Calculated properties

- silicon carbide (I2_12_12_1, No. 24), at 15 GPa: r²SCAN maximum first-shell C–neighbour separation r_max 1.586 Å, volume strain ε_V -6.724 %
- Ge5C3 (Cm, No. 8), +2% biaxial strain in the (001) plane: r²SCAN maximum first-shell C–neighbour separation r_max 1.586 Å
- Ge3Si6C (Cm, No. 8), -1.5% uniaxial strain along [001]: r²SCAN maximum first-shell C–neighbour separation r_max 2.168 Å, average Poisson strain 0.260 %
- Al4CO4 (Cmc21), -2% uniaxial strain along [010]: r²SCAN maximum first-shell C–neighbour separation r_max 1.951 Å, average Poisson strain 0.529 %